Computed values

[DFT (r2SCAN)] TaGe2 (P6_222, No. 180): D(E) averaged from about 0.4 eV below to about 0.4 eV above E_F = 0.299 states/eV per atom
[WC] face-centered cubic Ag, substitutional lithium (Li(Ag)), substitution level 1/27: D(E) averaged from about 0.4 eV below to about 0.4 eV above E_F = 0.300 states/eV per atom